{"compound": "Zn3Pt3Si2", "space_group": "Pmmm", "system": "external pressure of 8 GPa", "method": "PBEsol", "volume [Å³ per atom]": 13.4}